* KAgNiCl6 (space group P312): r2SCAN+U+rVV10 distance to the next valence band of its spin 0.00 eV
* orthorhombic Mg$_4$Mo$_3$O$_{12}$ (space group Pnma, no. 62): r2SCAN+U distance to the next valence band of its spin 0.00 eV
* Cs2Sc2UTe6 (space group C2/m): r2SCAN+rVV10 distance to the next valence band of its spin 0.20 eV
* triclinic RaCoF$_6$ (space group P$\bar{1}$, no. 2): r2SCAN+U distance to the next valence band of its spin 0.00 eV
* AgPbF4 (space group I4/mcm): r2SCAN distance to the next valence band of its spin 0.00 eV
* BaGd2Sc2O7 (space group P42/mnm): r2SCAN distance to the next valence band of its spin 0.00 eV
* MnB2O4 (space group C2/c): r2SCAN+U distance to the next valence band of its spin 0.00 eV
* monoclinic KEu$_2$I$_5$ (space group P2$_1$/c, no. 14): r2SCAN+rVV10 distance to the next valence band of its spin 0.00 eV, distance to the valence top of the other spin 2.50 eV
* Cs2Tl2IrO4 (space group C2/m): r2SCAN+rVV10 distance to the next valence band of its spin 0.42 eV
* CuSO4 (space group P-42c): r2SCAN distance to the next valence band of its spin 0.21 eV
* monoclinic K$_2$PaBr$_6$ (space group P2$_1$/c, no. 14): r2SCAN+rVV10 distance to the next valence band of its spin 0.00 eV, distance to the valence top of the other spin 2.47 eV
* triclinic C$_{10}$H$_{14}$F$_6$N$_2$O$_4$V$_2$ (space group P$\bar{1}$, no. 2): r2SCAN+rVV10 distance to the next valence band of its spin 0.02 eV, distance to the valence top of the other spin 2.72 eV
* monoclinic Ca$_2$N$_2$At (space group C2/c, no. 15): r2SCAN distance to the next valence band of its spin 0.29 eV
* rhombohedral Sr$_2$AlRuO$_6$ (space group R$\bar{3}$m, no. 166): r2SCAN distance to the next valence band of its spin 0.02 eV
* monoclinic Li$_2$TiVO$_4$ (space group P2/m, no. 10): r2SCAN+U distance to the next valence band of its spin 0.12 eV
* Fe3O2F4 (space group Pm): r2SCAN+U distance to the next valence band of its spin 0.06 eV, distance to the valence top of the other spin 0.98 eV
* La8Cu7O19 (space group C2/c): r2SCAN distance to the next valence band of its spin 0.00 eV
* monoclinic SrPdIO$_6$ (space group C2, no. 5): r2SCAN distance to the next valence band of its spin 0.95 eV
* monoclinic Cs$_3$Sr$_2$PuO$_6$ (space group C2/m, no. 12): r2SCAN distance to the next valence band of its spin 0.00 eV
* monoclinic NaGd$_2$RuO$_6$ (space group P2$_1$/c, no. 14): r2SCAN distance to the next valence band of its spin 0.00 eV
* monoclinic Bi$_2$Cu(SeO$_3$)$_4$ (space group P2$_1$/c, no. 14): r2SCAN distance to the next valence band of its spin 0.30 eV
* cubic ordered K$_{0.25}$Li$_{0.75}$MnF$_3$ (space group Im$\bar{3}$, no. 204): r2SCAN+U distance to the next valence band of its spin 0.00 eV
* monoclinic Y$_2$MgMnO$_6$ (space group C2/m, no. 12): r2SCAN+U distance to the next valence band of its spin 0.15 eV
* monoclinic RbAgCoBr$_5$ (space group C2/c, no. 15): r2SCAN+U+rVV10 distance to the next valence band of its spin 0.00 eV